half-monolayer (2×1) phase of O in triply coordinated sites on Mo(110), surface Mo atom (bonded to 2 O and 10 Mo, and to O of the adsorbate; 1.1 Å below the adsorbate-free surface's top heavy atom; Mo-O 2.03 to 2.09 Å, Mo-Mo 2.67 to 3.15 Å, Mo-adsorbate O 2.27 Å) beside intact adsorbed hexafluoroacetylacetone (enol), coverage 0.89 per nm²
functional: PBEsol ΔSCF on r2SCAN+rVV10 geometries
remark: its lab check passed, but had no case like this; at best metastable, as a reacted form is lower
binding energy of the Mo 3d5/2 photoemission line (zero at the Fermi level, calibrated using one measured line): 228.29 eV
XPS chemical shift of Mo 3d5/2 from the substrate component: 0.40 eV